S in place of one Ta atom 0.6 Å below the N-terminated ε-TaN(10-11) surface (S relaxes off the site) was studied in RPBE on rescaled rev-vdW-DF2 geometries (remark: the same calculation in rev-vdW-DF2 missed its lab check on pure metals; metastable, as the impurity lies over 1 eV lower away from the site; reference state: metastable, as a structure with a displaced host atom lies over 1 eV lower), where its segregation energy (from the like site 3.7 Å deep, negative if this site is favored) equals -6.22 eV.
Bi solute atom at an Ag lattice site, coherent TB on (111), in cubic Ag in #225 was studied in PBEsol on rescaled r2SCAN geometries (VASP) (remark: not checked against measurements), where its segregation energy (on the site nearest the fault plane, negative if bound) equals -0.043 eV.
Co/Si-terminated CoSi(100) with one Co atom 3.0 Å below the surface replaced by Ir was studied in rev-vdW-DF2 (remark: this method missed its lab check on pure metals), where its segregation energy (from the like site 4.3 Å deep, negative if this site is favored) equals -0.11 eV.
Zn replacing Ta at the peak of the γ-surface path for a 1/2[11̄1] displacement on (110) in cubic Ta in #229 was studied in RPBE on r2SCAN geometries (remark: not checked against measurements), where its segregation energy (on the site nearest the fault plane, negative if bound) equals -0.116 eV.